Computed values

compound, space group, theory, result
Tl3Bi2Cl6F3, P321, r2SCAN+rVV10, energy above hull 80 meV/atom; cohesive energy 3.21 eV/atom; density 5.91 g/cm³; formation energy with spin-orbit coupling -1.478 eV/atom
monoclinic FeLaCsS₃, P2₁/m, r2SCAN+rVV10, distance to the next valence band of its spin 0.63 eV
monoclinic FeMn₄O₈, C2/m, HSE06 hybrid DFT, sizes of the largest moments within atomic spheres (Mn) 4.20 μB; sizes of the largest moments within atomic spheres (Fe) 3.99 μB; sizes of the largest moments within atomic spheres (O) 0.13 μB
tetragonal LiNaO, P4/nmm, r2SCAN meta-GGA, nearest neighbours (Li–O) 1.98 Å; nearest neighbours (Na–O) 2.35 Å
triclinic UBa₂Na₂O₂S₄, P1̄, r2SCAN meta-GGA, mean Bader charge (Na) 0.87 e; mean Bader charge (Ba) 1.53 e; mean Bader charge (U) 2.58 e; mean Bader charge (O) -1.12 e; mean Bader charge (S) -1.28 e
tetragonal Ag₂IBr, I4̄2d, r2SCAN+rVV10, formation energy -0.30 eV/atom
orthorhombic GaCoPr, Pnma, r2SCAN meta-GGA, mean Bader basin volume (Pr) 21.3 Å³; mean Bader basin volume (Co) 17.5 Å³; mean Bader basin volume (Ga) 20.7 Å³
monoclinic HfSrS₃, C2/m, r2SCAN meta-GGA, bulk modulus 47 GPa